transition-state theory on r2SCAN+rVV10 predicts that the reaction O-[C3H9Si]* + Ru(EtCp)(NC4H4) → O-Ru(NC4H4)* + [C3H9Si]EtCp (Ru(EtCp)(NC4H4) = (ethylcyclopentadienyl)(pyrrolyl)ruthenium) at a full inhibitor layer of (dimethylamino)trimethylsilane (bound by SiMe3(NMe2) + H* → SiC3H9* + C2H7N; 0.7 per nm²) on methyl-functionalized amorphous SiO2 (model of SiOCH) with 2.8 Si-CH3/nm² and 1.4 OH/nm² (1.45 nm² surface unit cell, gas-phase pressure of 10 Pa) (remark: not checked against measurements; a higher saddle may lie on the way; from a constrained structure, not a true saddle; one patch of a glass that a learned potential made; the slab may have a lower form; with estimated vibrations) has a base-10 logarithm of the per-site net rate in s⁻¹ at 150 °C, assuming no competing reactions of -48.7, a base-10 logarithm of the per-site net rate in s⁻¹ at 250 °C, assuming no competing reactions of -39.8 and a base-10 logarithm of the per-site net rate in s⁻¹ at 350 °C, assuming no competing reactions of -33.8. transition-state theory on rev-vdW-DF2//r2SCAN+rVV10 predicts that the reaction Mo(NMe2)3* + H2 → MoH(NMe2)2* + HNMe2 on amorphous Si3N4 with 4.3 NH2 and 4.3 NH per nm², carrying the product of N-H* + Mo(NMe2)4 → N-Mo(NMe2)3* + HNMe2 (1.16 nm² surface unit cell, gas-phase pressure of 10 Pa) (remark: not checked against measurements; a structure isn't fully relaxed; its edge-sharing tetrahedra may be unusually reactive; one patch of a glass that a learned potential made; the reference surface relaxed to a lower form; the slab has a lower form) has a base-10 logarithm of the per-site net rate in s⁻¹ at 150 °C, assuming no competing reactions of -9.9, a base-10 logarithm of the per-site net rate in s⁻¹ at 250 °C, assuming no competing reactions of -7.5, a base-10 logarithm of the per-site net rate in s⁻¹ at 350 °C, assuming no competing reactions of -6.0 and a base-10 logarithm of the per-site net rate in s⁻¹ at 450 °C, assuming no competing reactions of -4.8.